First-principles data

compound  space group  method  compression modulus [GPa]
LuVO₃ perovskite  -  r2SCAN+U  204
InNb₃O₉  No. 9  r2SCAN meta-GGA  126